DFT results

Calculations on LaMn2B2 in Fmmm with LDA yield a theoretical energy gap of 0.00 eV.